Simulation summary

MnFeCo2 [I-4m2], neutral Fe-on-Mn antisite, 32-atom cell, from the pure elements by hybrid DFT (HSE06) (remark: doubtful: it includes the strain energy of another functional's geometry) => defect formation energy -0.86 eV
TaMn3 [P3m1], neutral Mn vacancy (site 2 of 5), 36-atom cell, Ta-rich by PET-OMat-S (machine-learned potential) (remark: not the ground state) => defect formation energy 2.20 eV